Computed values

| compound | space group | case | method | remark | result |
|---|---|---|---|---|---|
| MoPt2Si3 | Pmc21 | neutral Pt-on-Si antisite (next to 4 Mo and 2 Pt), 24-atom cell, from the pure elements | HSE06 | doubtful: it includes the strain energy of another functional's geometry | formation energy 2.8 eV |
| HfCoSn | P-62c | neutral Sn-on-Co antisite (Sn_Co) (9-fold site), 36-atom cell, μ_i = μ_i(pure element) | SevenNet-0 (machine-learned potential) | - | formation energy 2.9 eV |
| Ba2SnTe3 | P-3m1 | (11-20) face, t_film = 9.5 Å | HSE06 | - | E_vac − E_CBM 2.3 eV |
| ordered InP0.25Sb0.75 | R3m | - | PBEsol | - | θ_D^el 206.8 K |